{"formula": "an O vacancy with added N near the interface of amorphous Al2O3 on bixbyite In2O3(001)", "case": "1.2 Å into the amorphous Al2O3 from interface 1", "xc": "r²SCAN", "remark": "one site in one model; includes a wider rearrangement of the stack; the same calculation in HSE06 missed its lab check", "(+4/+2) charge-transition level measured from the valence-band top of bixbyite In₂O₃ [eV]": 0.90}